We ran r²SCAN on Gd3AgSnS7 (space group P63) and found that its net magnetic moment is 0.58 μB/atom.
When YZrGa (space group P4/nmm) is calculated with r²SCAN, the net magnetic moment is 0.04 μB/atom.